Formula & Symmetry & Case & Functional & Remark & Result \\
\hline
AuPtCa4 & C2/c, No. 15 & - & WC & - & electronic DOS in a window of about ±0.4 eV centered on the Fermi energy 0.584 states/eV per atom \\
Sn6NiCo3Y & Cm, No. 8 & - & MACE-MPA-0 (machine-learned potential) & - & enthalpy of formation -0.26 eV/atom \\
AlIrSc2 & Fm-3m, No. 225 & hafnium at the scandium position, 1 in every 16 substituted & r²SCAN & - & ΔE_sub 0.35 eV \\
Sn3SiGe2N8 & Cm, No. 8 & - & HSE & - & bulk modulus K 226 GPa \\
LaFAt2 & R3m & sheet, 3 layers & rVV10 & - & cleavage energy 0.32 J/m^2 \\
NbHf2TiC4 & P2/m, No. 10 & neutral vacancy on the hafnium sublattice (site 2 of 2), 32 atoms per supercell, pure elements as reference & SCAN+rVV10 & doubtful: it includes the strain energy of another functional's geometry & defect formation energy 7.96 eV \\
MnIrCoSi & Imm2 & - & r²SCAN & - & net magnetization 1.25 μ_B/atom \\
AgIrBa2C & P4/mmm, No. 123 & neutral vacancy on the iridium sublattice, periodic cell with 30 atoms & GGA-PBEsol & - & electronic DOS in a window of about ±0.4 eV centered on the Fermi energy 0.514 states/eV per atom \\
Ta2Ti3Ge3 & P63/mcm, No. 193 & neutral vacancy on the titanium sublattice, 32 atoms per supercell, pure elements as reference & r²SCAN & - & defect formation energy 2.58 eV \\
Ba2Li2PSb(11-20) surface & P-6m2, No. 187 & 7.0 Å thick & SCAN+rVV10 & doubtful: it includes the strain energy of another functional's geometry & γ_surf 0.80 J/m^2 \\
ordered PdIn0.5Al0.5(110) surface & P4/mmm, No. 123 & 8.6 Å thick & r²SCAN+SOC & - & electronic DOS in a window of about ±0.2 eV centered on the Fermi energy 0.346 states/eV per atom \\
ordered Ge3.5Si1.5C3 & Cm, No. 8 & phosphorus at the carbon position (site 1 of 6), with 8.33% phosphorus & r²SCAN & - & electronic DOS in a window of about ±0.4 eV centered on the Fermi energy 0.134 states/eV per atom \\
La2Rh4ZnGa3 & P-4m2 & Ni substituting for Zn, 1 in 4 & HSE & - & electronic DOS in a window of about ±0.4 eV centered on the Fermi energy 0.384 states/eV per atom \\
AgCuPd4Sc6 & I4/mmm, No. 139 & - & r²SCAN & - & computed E_gap 0.00 eV \\
H2MnSeO5 & C2/c & - & DFT-LDA & not the ground state & maximum local spin moment 4.768 Bohr magnetons \\
GaInB2As4(010) surface & P1, No. 1 & 3.7 Å thick & GGA-PBEsol & - & γ_surf 0.52 J/m^2 \\
Pt6Ir2GeSi7 & Pm, No. 6 & neutral vacancy on the platinum sublattice (site 3 of 6), 32 atoms per supercell, pure elements as reference & HSE & doubtful: it includes the strain energy of another functional's geometry & defect formation energy 2.07 eV \\
InAg2Au3 & P-6m2, No. 187 & - & HSE12s & - & electronic DOS in a window of about ±0.2 eV centered on the Fermi energy 0.264 states/eV per atom \\
InLiI4O12 & - & titanium at the iodine position (site 2 of 2) in a sheet, 1 in every 8 substituted & r²SCAN & - & unit-cell parameter a 4.800 angstrom; cell length b 6.327 angstrom; out-of-plane distance between the outermost atoms 7.194 angstrom; average distance from the impurity site to the 3 nearest atoms 1.825 angstrom; relative change in area per atom -3.730 % \\
YPtPdIn & F-43m & (110) surface, 9.5 Å film & HSE & - & computed E_gap 0.00 eV \\
ordered Sr0.5Ca0.5Si2(100) surface & I-4m2, No. 119 & 4.3 Å thick & r²SCAN & - & electronic DOS in a window of about ±0.2 eV centered on the Fermi energy 0.573 states/eV per atom \\
Pd7Sc3(100) surface & C2/m, No. 12 & 21.1 Å thick & BEEF-vdW & - & electronic DOS in a window of about ±0.2 eV centered on the Fermi energy 0.362 states/eV per atom \\
NiPtCo2(100) surface & I4/mmm, No. 139 & 5.4 Å thick & GGA-PBEsol & - & computed E_gap 0.00 eV \\
Al6GaAs6Sb & Cm, No. 8 & neutral vacancy on the arsenic sublattice (site 3 of 6), periodic cell with 42 atoms & GGA-PBEsol & doubtful & net magnetic moment of the simulation cell (spin only) 0.500 Bohr magnetons; maximum local spin moment 0.056 Bohr magnetons \\
Zn6CuIr & Pmm2, No. 25 & neutral vacancy on the copper sublattice, 32 atoms per supercell, pure elements as reference & r²SCAN & - & defect formation energy 0.54 eV \\
ordered GaP0.375As0.625 & R3m, No. 160 & neutral vacancy on the phosphorus sublattice (site 2 of 3), 48 atoms per supercell, pure elements as reference & r²SCAN & - & defect formation energy 3.77 eV \\
SrGa2S2Se2 & Cccm & neutral Ga vacancy, 42-atom cell & HSE & - & computed maximum bandgap in the neighbourhood of the Fermi energy 1.339 eV; computed E_gap (HOMO-LUMO) 0.561 eV; net magnetic moment of the simulation cell (spin only) 1 Bohr magnetons; maximum local spin moment 0.373 Bohr magnetons \\
NiAgCu2Al6 & P3m1 & Fe substituting for Ni, 1 in 4 & r²SCAN+rVV10 & doubtful: it includes the strain energy of another functional's geometry & ΔE_sub 0.59 eV \\
FeIr3 & Pm-3m & Ni substituting for Fe, 1 in 8 & r²SCAN & - & unit-cell parameter a 3.807 angstrom; average distance from the impurity site to the 12 nearest atoms 2.685 angstrom; relative change in mean atomic volume -0.342 % \\
Al5As3Se3 & Pm, No. 6 & neutral interstitial hydrogen, periodic cell with 33 atoms & rVV10 & - & computed maximum bandgap in the neighbourhood of the Fermi energy 1.637 eV; computed E_gap (HOMO-LUMO) 0.000 eV \\
SrLa3Rh8 & R3m & - & GAM & - & electronic DOS in a window of about ±0.4 eV centered on the Fermi energy 0.849 states/eV per atom \\
Cd2NaKSb2(11-20) surface & P-3m1, No. 164 & 4.8 Å thick & HSE & - & mean NN distance 3.035 angstrom; height difference between the highest and lowest nuclei in the film 4.369 angstrom; shortest interatomic distance 2.822 angstrom \\